Calculations on VIrPt2 in P4/mmm with DFT-r2SCAN yield a NN Pt–Pt separation of 2.71 Å and a V–Ir nearest-neighbor distance of 2.71 Å.
Calculations on BiPt3O8 in P63mc with DFT-r2SCAN yield a Pt–O nearest-neighbor distance of 2.00 Å and a Bi–O nearest-neighbor distance of 2.22 Å.
With DFT-r2SCAN, we obtain for Ba3Pd4In4 in I-43m a Pd–In nearest-neighbor distance of 2.66 Å and a Ba–In nearest-neighbor distance of 3.45 Å.
With DFT-r2SCAN, we obtain for Er2Ru3Ge5 in Ibam a Ru–Ge nearest-neighbor distance of 2.39 Å and an Er–Ge nearest-neighbor distance of 2.97 Å.
Calculations on Er3NiAl3Ge2 in P-62m with DFT-r2SCAN yield a Ni–Al nearest-neighbor distance of 2.59 Å, an Al–Ge nearest-neighbor distance of 2.72 Å and an Er–Ni nearest-neighbor distance of 2.76 Å.
With r²SCAN+U, we obtain for CaCuP2O7 in P-1 a P–O nearest-neighbor distance of 1.50 Å, a Cu–O nearest-neighbor distance of 1.94 Å and a Ca–O nearest-neighbor distance of 2.31 Å.
With r²SCAN+rVV10, we obtain for TbDyAg2Te4 in Cmm2 an Ag–Te nearest-neighbor distance of 2.89 Å, a Dy–Te nearest-neighbor distance of 3.01 Å and a Tb–Te nearest-neighbor distance of 3.02 Å.
With r²SCAN+U+rVV10, we obtain for Na2TlVCl6 in P1 a V–Cl nearest-neighbor distance of 2.40 Å, a Na–Cl nearest-neighbor distance of 2.70 Å and a Tl–Cl nearest-neighbor distance of 3.00 Å.
Calculations on YCu3Zn2 in P6/mmm with DFT-r2SCAN yield a Cu–Zn nearest-neighbor distance of 2.50 Å and an Y–Zn nearest-neighbor distance of 2.97 Å.
With r²SCAN+U, we obtain for KPu2Br8 in P-1 a Pu–Br nearest-neighbor distance of 2.73 Å and a K–Br nearest-neighbor distance of 3.27 Å.
Calculations on MgHf2Zr2 in C2/c with DFT-r2SCAN yield a Hf–Zr nearest-neighbor distance of 3.06 Å and a NN Mg–Mg separation of 3.09 Å.
Calculations on Ca2Ga in P-62m with DFT-r2SCAN yield a Ca–Ga nearest-neighbor distance of 3.05 Å.
With DFT-r2SCAN, we obtain for Ca2CoIn8 in P4/mmm a Co–In nearest-neighbor distance of 2.71 Å, a NN In–In separation of 2.88 Å and a Ca–In nearest-neighbor distance of 3.25 Å.
With DFT-r2SCAN, we obtain for VCrB3 in Cmcm a NN B–B separation of 1.71 Å, a Cr–B nearest-neighbor distance of 2.14 Å and a V–B nearest-neighbor distance of 2.27 Å.
Calculations on MgTi5 in Cm with DFT-r2SCAN yield a NN Ti–Ti separation of 2.78 Å and a NN Mg–Mg separation of 2.86 Å.
With r²SCAN+rVV10, we obtain for NaLiCeSe3 in P21/m a Li–Se nearest-neighbor distance of 2.70 Å, a Ce–Se nearest-neighbor distance of 2.72 Å and a Na–Se nearest-neighbor distance of 2.92 Å.
Calculations on Ca4SiSb in P4/mmm with DFT-r2SCAN yield a Ca–Si nearest-neighbor distance of 3.07 Å and a Ca–Sb nearest-neighbor distance of 3.22 Å.
With r²SCAN+rVV10, we obtain for C26H24Br2CoN4O8 in P-1 a C–Br nearest-neighbor distance of 1.90 Å and a Co–O nearest-neighbor distance of 2.07 Å.
Calculations on double perovskite Ba2ZnMoO6 with DFT-r2SCAN yield a Mo–O nearest-neighbor distance of 1.93 Å, a Zn–O nearest-neighbor distance of 2.13 Å and a Ba–O nearest-neighbor distance of 2.87 Å.
Calculations on Ca2Pd2Al in C2/c with DFT-r2SCAN yield a Pd–Al nearest-neighbor distance of 2.51 Å and a Ca–Pd nearest-neighbor distance of 3.07 Å.
With DFT-r2SCAN, we obtain for NbRuCu4 in F-43m a NN Cu–Cu separation of 2.37 Å, a Nb–Cu nearest-neighbor distance of 2.78 Å and a Ru–Cu nearest-neighbor distance of 2.78 Å.
With r²SCAN+rVV10, we obtain for YS2Cl2 in P-1 a NN S–S separation of 1.99 Å and an Y–Cl nearest-neighbor distance of 2.62 Å.
Calculations on Nb2ZnC in P63/mmc with DFT-r2SCAN yield a Nb–C nearest-neighbor distance of 2.18 Å and a Nb–Zn nearest-neighbor distance of 2.85 Å.
Calculations on BaNi6Ga4 in P-6m2 with DFT-r2SCAN yield a Ni–Ga nearest-neighbor distance of 2.41 Å and a Ba–Ga nearest-neighbor distance of 3.12 Å.